Simulation summary

YAlWO$_{6}$ [P-31c] (absolute temperature 300 K) was studied in r2SCAN meta-GGA, where its lattice thermal conductivity κ$_{L}$ in the a direction equals 7.3 W/(m K), its lattice thermal conductivity along the b axis equals 7.3 W/(m K) and its κ$_{lat}$ (c axis) equals 5.5 W/(m K).
Ba3MnTa2O9 [P-3m1] (at 300 K) was studied in r2SCAN+U, where its lattice component of thermal conductivity (κ$_{l}$) equals 4.3 W/(m K), its lattice thermal conductivity without isotope scattering equals 4.3 W/(m K), its phonon thermal conductivity for a grain size of 100 nm equals 3.4 W/(m K), its lattice thermal diffusivity equals 1.8 mm²/s, its volumetric specific heat at constant volume equals 2.43 MJ/(m³ K) and its heat-capacity-weighted anharmonic linewidth-to-frequency ratio in percent equals 2.1.
ScAlSe3 [Pnma] (at 300 K) was studied in r2SCAN+rVV10, where its lattice thermal conductivity κ$_{L}$ in the a direction equals 4.1 W/(m K), its lattice thermal conductivity along the b axis equals 14 W/(m K) and its κ$_{lat}$ (c axis) equals 4.2 W/(m K).
Within r2SCAN meta-GGA, LaInO$_{3}$ [P6$_{3}$cm] (absolute temperature 600 K) is found to have a lattice component of thermal conductivity (κ$_{l}$) of 5.6 W/(m K), a lattice thermal conductivity without isotope scattering of 5.6 W/(m K), a phonon thermal conductivity for a grain size of 100 nm of 3.3 W/(m K), a lattice thermal diffusivity of 2.2 mm²/s, a volumetric specific heat at constant volume of 2.51 MJ/(m³ K) and a heat-capacity-weighted anharmonic linewidth-to-frequency ratio in percent of 5.6.
Within r2SCAN+rVV10, AgIn$_{4}$AlTe$_{8}$ [P-42m] (absolute temperature 600 K) is found to have a lattice component of thermal conductivity (κ$_{l}$) of 0.81 W/(m K), a lattice thermal conductivity without isotope scattering of 0.81 W/(m K), a phonon thermal conductivity for a grain size of 100 nm of 0.63 W/(m K), a lattice thermal diffusivity of 0.67 mm²/s, a volumetric specific heat at constant volume of 1.20 MJ/(m³ K) and a heat-capacity-weighted anharmonic linewidth-to-frequency ratio in percent of 4.6.
Within r2SCAN+rVV10, RbPrS2 [R-3m] (at 300 K) is found to have a lattice thermal conductivity κ$_{L}$ in the a direction of 4.3 W/(m K), a lattice thermal conductivity along the b axis of 4.3 W/(m K) and a κ$_{lat}$ (c axis) of 2.5 W/(m K).
Within r2SCAN+rVV10, Ba$_{3}$Si$_{2}$P$_{4}$ [C2/c] (absolute temperature 600 K) is found to have a lattice thermal conductivity κ$_{L}$ in the a direction of 0.69 W/(m K), a lattice thermal conductivity along the b axis of 0.66 W/(m K) and a κ$_{lat}$ (c axis) of 0.65 W/(m K).
Cs$_{3}$Rh$_{2}$F$_{9}$ [P6$_{3}$/mmc] (absolute temperature 300 K) was studied in r2SCAN meta-GGA, where its lattice thermal conductivity κ$_{L}$ in the a direction equals 0.54 W/(m K), its lattice thermal conductivity along the b axis equals 0.54 W/(m K) and its κ$_{lat}$ (c axis) equals 0.70 W/(m K).
Within r2SCAN+rVV10, MgSe [R3m] (absolute temperature 300 K) is found to have a lattice component of thermal conductivity (κ$_{l}$) of 20 W/(m K), a lattice thermal conductivity without isotope scattering of 22 W/(m K), a phonon thermal conductivity for a grain size of 100 nm of 10 W/(m K), a lattice thermal diffusivity of 14 mm²/s, a volumetric specific heat at constant volume of 1.46 MJ/(m³ K) and a heat-capacity-weighted anharmonic linewidth-to-frequency ratio in percent of 0.71.
zircon-type TbPO$_{4}$ (absolute temperature 600 K) was studied in r2SCAN meta-GGA, where its lattice thermal conductivity κ$_{L}$ in the a direction equals 6.8 W/(m K), its lattice thermal conductivity along the b axis equals 6.8 W/(m K) and its κ$_{lat}$ (c axis) equals 9.2 W/(m K).
SrFe$_{3}$O(PO$_{4}$)$_{3}$ [P2$_{1}$/m] (absolute temperature 300 K) was studied in r2SCAN+U, where its lattice component of thermal conductivity (κ$_{l}$) equals 2.5 W/(m K), its lattice thermal conductivity without isotope scattering equals 2.5 W/(m K), its phonon thermal conductivity for a grain size of 100 nm equals 2.0 W/(m K), its lattice thermal diffusivity equals 1.1 mm²/s, its volumetric specific heat at constant volume equals 2.27 MJ/(m³ K) and its heat-capacity-weighted anharmonic linewidth-to-frequency ratio in percent equals 2.6.
Mg$_{3}$Ta$_{2}$O$_{8}$ [Cmce] (absolute temperature 600 K) was studied in r2SCAN meta-GGA, where its lattice thermal conductivity κ$_{L}$ in the a direction equals 4.6 W/(m K), its lattice thermal conductivity along the b axis equals 3.5 W/(m K) and its κ$_{lat}$ (c axis) equals 4.5 W/(m K).